DFT results

Compound	Case	Functional	Remark	Log10 of the uptake rate on bare Si over that on Si3N4 (250 °C)	Log10 of the uptake rate on bare Si over that on Si3N4 (400 °C)	Log10 of the uptake rate on bare Si over that on Si3N4 (550 °C)
bare Si(100), with buckled dimers (p(2×2)) versus amorphous Si3N4 with 4.3 NH2 and 4.3 NH per nm²	initial uptake of SnCl4 with no inhibitor, precursor partial pressure 10 Pa	transition-state theory on optB88-vdW//r2SCAN+rVV10 (no better than guessing on published processes)	r2SCAN+rVV10 missed its lab check on sticking probabilities; first steps on ideal surfaces, not a film's selectivity; one patch of a glass that a learned potential made; the slab has a lower form; this approach missed its lab check on selectivity; uptake on bare Si may be too high	0.0	0.1	0.3